{"compound": "trigonal MgIr2Sn2 intermetallic", "space_group": "P-3m1", "system": "(11-20) face, slab thickness = 8.9 Å", "method": "r²SCAN+SOC", "density of electronic states g(E) within roughly 0.2 eV on either side of the Fermi level [states/eV per atom]": 0.511}
{"compound": "Al7P2As3Sb2", "space_group": "R3m", "system": "C substituting for P (site 2 of 2), 1 in 8", "method": "PBEsol", "remark": "doubtful: the moment doesn't fit the electron count, so bands are partly filled on this k-mesh", "net μ_spin per cell [Bohr magnetons]": 0.552, "largest local spin magnetic moment μ_spin [Bohr magnetons]": 0.043}
{"compound": "trigonal Hf4ZrS9Se", "space_group": "P3m1", "system": "neutral native Hf interstitial (Hf_i), 60-site supercell", "method": "rev-vdW-DF2", "largest local spin magnetic moment μ_spin [Bohr magnetons]": 0.000}
{"compound": "platinum copper antimonide (Pt6Cu5Sb)", "system": "thin film exposing the (001) face, ca. 12 Å thick, in the ordered crystal's own setting, outermost Cu sites occupied by Ag", "method": "HSE06", "WF [eV]": 4.82}
{"compound": "hexagonal Mg3Y3Au2Cu intermetallic", "space_group": "P-62m", "system": "(10-10) face, slab thickness = 19.6 Å", "method": "WC", "remark": "doubtful: it includes the strain energy of another functional's geometry", "E_surf [J m⁻²]": 1.53}
{"compound": "tetragonal LaAuGa2Al4 intermetallic", "space_group": "P4/mmm", "method": "WC", "density of electronic states g(E) within roughly 0.4 eV on either side of the Fermi level [states/eV per atom]": 0.269}
{"compound": "Pt2PdNi4", "space_group": "R3m", "method": "r²SCAN", "magnetic moment [μB per atom]": 0.62}
{"compound": "orthorhombic Cd5S3Te2(100) slab", "space_group": "Imm2", "system": "slab thickness = 4.3 Å", "method": "r²SCAN", "calculated direct band gap [eV]": 2.495}
{"compound": "Mg5Zn", "space_group": "P-6m2", "system": "(11-20) surface, 6.3 Å film", "method": "r²SCAN+D3(BJ)", "WF [eV]": 3.35}
{"compound": "CaGeO3 perovskite", "space_group": "Pnma", "method": "SCAN+rVV10", "remark": "doubtful: it includes the strain energy of another functional's geometry", "formation enthalpy [eV/atom]": -2.59, "expt.": "CaGeO3 (triclinic, P-1): formation enthalpy -1285.3 kJ/mol (298 K)"}
{"compound": "tetragonal palladium lead bismuth antimonide (Pd10Pb2BiSb)", "space_group": "I4/mmm", "method": "LDA", "remark": "doubtful: it includes the strain energy of another functional's geometry", "E_mix (ref. Pd5PbSb and Pd5PbBi, both P4/mmm) [meV/atom]": 6.491}
{"compound": "Hf5ZrC4N2", "space_group": "P3m1", "system": "S substituting for C (site 1 of 4), 1 in 16", "method": "vdW-DF2", "remark": "doubtful: it includes the strain energy of another functional's geometry", "substitution energy [eV]": 1.41}